Computed values

Compound & Space group & Method & Result \\
\hline
RbOH·2H₂O & I4mm, no. 107 & PBEsol & density 2.67 g/cm³ \\
Sr2Mn2O5 & Ima2 & r2SCAN+U & density 5.04 g/cm³; energy above competing phases 51 meV/atom \\
VAg₂RbS₄ & P4̄2m, no. 111 & PBE & density 3.18 g/cm³; cohesive energy 3.61 eV/atom \\
AgFeSe2 & Pc & r2SCAN+rVV10 & density 5.75 g/cm³; cohesive energy 3.48 eV/atom; states at Fermi level 0.22 per eV per atom \\
PtW & P4/mmm, no. 123 & PBE & density 20.19 g/cm³; energy above competing phases 87 meV/atom; cohesive energy 7.14 eV/atom; states at Fermi level 0.73 per eV per atom \\
CuYBaTe₃ & Cmcm, no. 63 & PBE & density 5.88 g/cm³; energy above competing phases -32 meV/atom; cohesive energy 4.07 eV/atom \\
Pd₄Sc₅Si₆ & Immm, no. 71 & PBE & density 5.40 g/cm³; energy above competing phases -53 meV/atom; cohesive energy 5.15 eV/atom; states at Fermi level 0.32 per eV per atom \\
LiBaPO4 & P31c & r2SCAN & density 4.03 g/cm³; energy above competing phases 7 meV/atom; cohesive energy 5.55 eV/atom \\